DFT results

crystal, case, theory, remark, result
"clean Ge(111)-2x2, adatom model", "reaction AsH3(g) → AsH2* + H* (dissociative adsorption; AsH2 goes to the Ge adatom and H to the Ge rest atom) at an adatom and the nearest rest atom (bare Ge and bare Ge), 1.66 nm² simulation cell", transition-state theory on r2SCAN+rVV10, this method missed its lab check on barriers, "log10 of the number of barrier crossings per second per free site from the gas at 1 Torr, 300 °C 1.8; log10 of the number of barrier crossings per second per free site from the gas at 1 Torr, 400 °C 1.9; log10 of the number of barrier crossings per second per free site from the gas at 1 Torr, 500 °C 2.0; log₁₀ of the first-order rate constant for reaction from the adsorbed state, in s⁻¹, at 300 °C 8.8; log₁₀ of the first-order rate constant for reaction from the adsorbed state, in s⁻¹, at 400 °C 9.1; log₁₀ of the first-order rate constant for reaction from the adsorbed state, in s⁻¹, at 500 °C 9.4"
"(100) surface of Si0.5Ge0.5 whose dimers each carry OH on silicon and H on germanium, on alternate sides of the row", "etch step (*Ge)(*GeH)(*Si)Si(OH) + HF(g) → (*Ge)(*GeH)(*Si)SiF + H2O(g) (HF replacing OH), initial coordination shell of Si: O at 1.66 Å, Si at 2.36 Å, two Ge at 2.40 and 2.47 Å, rupture of the 1.66 Å bond, supercell area 1.22 nm²", transition-state theory on r2SCAN+rVV10, this method missed its lab check on barriers; one random arrangement of the alloy, decadic logarithm of the barrier-crossing frequency per vacant site in s⁻¹ from the gas at 1 Torr and 250 °C -2.0; decadic logarithm of the barrier-crossing frequency per vacant site in s⁻¹ from the gas at 1 Torr and 600 °C -0.3; base-10 logarithm of the first-order rate constant in s⁻¹ for reaction of the adsorbed reactant at 25 °C -6.3; base-10 logarithm of the first-order rate constant in s⁻¹ for reaction of the adsorbed reactant at 250 °C 1.7; base-10 logarithm of the first-order rate constant in s⁻¹ for reaction of the adsorbed reactant at 600 °C 5.9